Computed values

compound	system	theory	remark	result
clean (0001) face of Al2O3 in the alpha phase	C atom (bonded to H and 2 C; one of 4 alike) of intact adsorbed benzotriazole, coverage 0.73 per nm²	HSE06 ΔSCF on r2SCAN+rVV10 geometries	not checked against measurements; less sure, as electrons probably drifted into a level that the hole pulls down	core-level C 1s binding-energy shift (relative to C bonded to H and 2 C in gaseous benzotriazole, a mean over 4 such atoms) -0.36 eV
α-cristobalite SiO2(101) slab with single (Q3) silanols at a coverage of 4.9 nm⁻²	C atom (in C4H13N2Zr; bonded to 3 H and N; C-N 1.45 Å; one of 3 alike) of the adsorbed product of the step O-Zr(NMe2)3* → O-ZrH(NMe2)2* + MeN=CH2 (earlier: Zr(NMe2)4 binds at O-H and loses NMe2 as HNMe2), coverage 0.61 per nm²	HSE06 ΔSCF on r2SCAN+rVV10 geometries	not checked against measurements; the product may have lower forms	C 1s core-level binding-energy shift relative to C bonded to 3 H and N in gaseous Zr(NMe2)4, averaged over 8 such atoms -0.04 eV
hydroxylated monoclinic HfO2(-111), with 2.3 terminal OH and 2.3 bridging OH per nm²	C atom (bonded to 3 H and Hf, and to Hf of the surface) of intact adsorbed HfCp2Me2, coverage 0.76 per nm²	HSE06 ΔSCF on r2SCAN+rVV10 geometries	not checked against measurements	core-level C 1s binding-energy shift (relative to C bonded to 3 H and Hf in gaseous HfCp2Me2) 0.18 eV
β-Si3N4(0001) with 6.0 NH2 and 6.0 NH per nm²	C atom (in a molecule with no bond to the surface; bonded to 3 H and C) of intact adsorbed BuOH, coverage 0.67 per nm²	PBEsol ΔSCF on r2SCAN+rVV10 geometries	not checked against measurements	core-level C 1s binding-energy shift (relative to C bonded to 3 H and C in gaseous BuOH) -1.29 eV
nitrided SiO2 on the polar faces of 4H-SiC	C atom (bonded to 4 Si at 1.78 to 1.87 Å; 2.7 Å from the defect's centre; 1.6 Å into the 4H-SiC from the interface at the Si face (0001) of 4H-SiC) at interstitial H (charge +1; 1.1 Å into the amorphous SiO2 from the interface at the Si face (0001) of 4H-SiC) in a stack	HSE06 ΔSCF	atoms' shifts narrowly missed their lab check; one small model of the interface	ΔEB(C 1s) relative to the same atom in the defect-free system 1.62 eV
clean Mo(110)	C atom (bonded to 3 H and Al, and to Mo of the surface) of intact adsorbed AlMe2(OiPr), coverage 0.89 per nm²	RPBE ΔSCF on r2SCAN+rVV10 geometries	not checked against measurements; at best metastable, as a reacted form is lower	core-level C 1s binding-energy shift (relative to C bonded to 3 H and Al in gaseous AlMe2(OiPr), 1.95 Å from its heavy neighbour, after adding the adsorbate-free surface's work function) -1.60 eV
clean Cu(111)	C atom (bonded to 3 H and Al) of intact adsorbed AlMe, coverage 1.14 per nm²	r2SCAN ΔSCF on r2SCAN+rVV10 geometries	not checked against measurements; the hole is probably overscreened in this small cell	core-level C 1s binding-energy shift (relative to C bonded to 3 H and Al in gaseous AlMe, after adding the adsorbate-free surface's work function) -0.84 eV; final-state (screening) part of the C 1s shift (relative to C bonded to 3 H and Al in gaseous AlMe, after adding the adsorbate-free surface's work function) -1.92 eV
hydroxylated monoclinic ZrO2(-111), with 4.5 bridging OH per nm²	C atom (bonded to 2 H, C and Si) of intact adsorbed Si(nPr)Cl3, coverage 0.75 per nm²	r2SCAN ΔSCF on r2SCAN+rVV10 geometries	not checked against measurements; partly dissociated, with a bond stretched by over 18%; at best metastable, as a reacted form is lower; a bond of the surface opens	core-level C 1s binding-energy shift (relative to C bonded to 2 H, C and Si in gaseous Si(nPr)Cl3) -2.34 eV; initial-state part of the C 1s shift (relative to C bonded to 2 H, C and Si in gaseous Si(nPr)Cl3) -1.19 eV; final-state (screening) part of the C 1s shift (relative to C bonded to 2 H, C and Si in gaseous Si(nPr)Cl3) -1.15 eV
Ir(111) with a quarter monolayer of O adsorbed at fcc hollows in a (2×2) pattern	C atom (bonded to O and Co, and to 3 Ir of the surface) of intact adsorbed Co(CO)3(NO), coverage 0.98 per nm²	r2SCAN ΔSCF on r2SCAN+rVV10 geometries	not checked against measurements; partly dissociated, with a bond stretched by over 18%; at best metastable, as a reacted form is lower	C 1s BE shift (adsorbate-free surface WF added, ref. C bound to O and Co in Co(CO)3(NO) gas) -2.97 eV; initial-state part of the C 1s shift (relative to C bonded to O and Co in gaseous Co(CO)3(NO), after adding the adsorbate-free surface's work function) 0.67 eV; final-state (screening) part of the C 1s shift (relative to C bonded to O and Co in gaseous Co(CO)3(NO), after adding the adsorbate-free surface's work function) -3.64 eV